DFT results

When GaAlPAs [Pm] is calculated with AM05 (remark: doubtful: it includes the strain energy of another functional's geometry), the E_mix (ref. Al₂PAs and Ga₂PAs, both Pmn21) is 4.616 meV per atom.